{"compound": "K₂NpTa₃O₁₂", "space_group": "R-3m, #166", "method": "DFT-HSE06", "theoretical E_gap [eV]": 2.54}
{"compound": "RbNaLiBi", "space_group": "R3m, #160", "method": "DFT-HSE06", "theoretical E_gap [eV]": 0.23}
{"compound": "CuInTeS", "space_group": "R3m", "method": "DFT-HSE06", "theoretical E_gap [eV]": 0.00}
{"compound": "Y₃In₃USe₈", "space_group": "R-3m, #166", "method": "DFT-HSE06", "theoretical E_gap [eV]": 1.12}
{"compound": "Cs₂SbBr₅", "space_group": "I4mm, #107", "method": "r²SCAN+rVV10", "theoretical E_gap [eV]": 2.73}
{"compound": "Eu₂TiF₈", "space_group": "C2/m, #12", "method": "DFT-HSE06", "theoretical E_gap [eV]": 0.16}
{"compound": "Hf₂Pt₂GaBi", "space_group": "I-42d, #122", "method": "DFT-HSE06", "theoretical E_gap [eV]": 1.10}
{"compound": "C₁₀H₈CuN₂O₆V₂", "space_group": "P-1, #2", "method": "DFT-HSE06", "theoretical E_gap [eV]": 3.39}
{"compound": "MgMn₂GaO₆", "space_group": "P1, #1", "method": "DFT-HSE06", "theoretical E_gap [eV]": 1.14}
{"compound": "CeS2", "space_group": "P21/c", "method": "DFT-HSE06", "theoretical E_gap [eV]": 1.07}
{"compound": "Sr₈Rh₃IrO₁₆", "space_group": "I-4, #82", "method": "DFT-r2SCAN", "theoretical E_gap [eV]": 0.00}
{"compound": "Ba₂TmPaS₆", "space_group": "P2₁/c, #14", "method": "DFT-HSE06", "remark": "4f levels left out", "theoretical E_gap [eV]": 3.12}
{"compound": "I-Cu2MoS4", "space_group": "I-42m", "method": "DFT-HSE06", "theoretical E_gap [eV]": 1.89}
{"compound": "TiIr₅Al₄", "space_group": "P4/mmm, #123", "method": "DFT-r2SCAN", "theoretical E_gap [eV]": 0.00}
{"compound": "AgMnSe2", "space_group": "Pm", "method": "DFT-HSE06", "theoretical E_gap [eV]": 0.61}
{"compound": "Ca₂LaPaO₆", "space_group": "R3, #146", "method": "DFT-HSE06", "theoretical E_gap [eV]": 5.41}
{"compound": "C₁₂H₁₄O₂S", "space_group": "P-1, #2", "method": "DFT-HSE06", "theoretical E_gap [eV]": 4.41}
{"compound": "NaScAt₄", "space_group": "P2/m, #10", "method": "DFT-HSE06", "theoretical E_gap [eV]": 2.14}
{"compound": "TlAg₂MoCl₆", "space_group": "R-3, #148", "method": "DFT-HSE06", "theoretical E_gap [eV]": 3.49}
{"compound": "Cs₅AgF", "space_group": "C2/c, #15", "method": "DFT-HSE06", "theoretical E_gap [eV]": 0.00}
{"compound": "Na3Cd2NpSe6", "space_group": "C2/m", "method": "r²SCAN+rVV10", "theoretical E_gap [eV]": 0.46}
{"compound": "Sr₁₂Cu₆In", "space_group": "Im-3, #204", "method": "DFT-r2SCAN", "theoretical E_gap [eV]": 0.00}
{"compound": "Sr2CaNbO6", "space_group": "P21/c", "method": "DFT-HSE06", "theoretical E_gap [eV]": 0.37}
{"compound": "Ba2Ti3O8", "space_group": "C2/m", "method": "DFT-HSE06", "theoretical E_gap [eV]": 4.32}
{"compound": "K2Be2SnF8", "space_group": "R-3m", "method": "DFT-HSE06", "theoretical E_gap [eV]": 5.94}
{"compound": "(BCl3)(BI2Cl)", "space_group": "Pm", "method": "DFT-HSE06", "theoretical E_gap [eV]": 3.94}
{"compound": "Cs₂KFe(CN)₆", "space_group": "P2₁/c, #14", "method": "DFT-HSE06", "theoretical E_gap [eV]": 3.15}
{"compound": "Fr₂Np₂O₇", "space_group": "C2/m, #12", "method": "DFT-HSE06", "theoretical E_gap [eV]": 3.14}
{"compound": "CaIr₂Si₂", "space_group": "P4/nmm, #129", "method": "DFT-HSE06", "theoretical E_gap [eV]": 0.00}
{"compound": "K₄TlBr₅", "space_group": "Immm, #71", "method": "DFT-HSE06", "theoretical E_gap [eV]": 4.43}
{"compound": "Na₂NpTeO₇", "space_group": "Ama2, #40", "method": "DFT-HSE06", "theoretical E_gap [eV]": 3.48}
{"compound": "CsHoIn₂Br₆", "space_group": "R3, #146", "method": "DFT-HSE06", "remark": "4f levels left out", "theoretical E_gap [eV]": 3.85}